Task: estimate the DFT-HSE06 result for monoclinic titanium zirconium molybdenum sulfide (Ti2ZrMoS8) (No. 12).
Answer: average DOS within approximately ±0.4 eV of the Fermi level 0.143 states/eV per atom, spin polarization P close to the Fermi level 87.64 % and highest spin magnetic moment among all atomic sites 1.437 Bohr magnetons